Formula & Space group & Theory & Remark & Energy of mixing from CsCdCl2Br and KCdCl2Br in the P4/mmm structure [meV/atom] \\
\hline
CsKCd2Cl4Br2 & I4/mmm & rev-vdW-DF2 & doubtful: the cell and its end members may not have kept one structure & 1.778 \\